crystal, system, functional, minimum bond length from adsorbed-species rhodium to surface aluminum [Å], minimum Rh-Rh bond length between adsorbate and surface [Å], Rh–C bond length in the adsorbate [Å], maximum C-H bond length within the adsorbate [Å], d_C–C of the adsorbed species [Å]
Rh(C2H4) adsorbed on Al/Rh-terminated RhAl(110) precovered with 4.0 Al(CH3) per nm², 1.01 nm² cell, rev-vdW-DF2, 2.54, 2.95, 2.20, 1.10, 1.41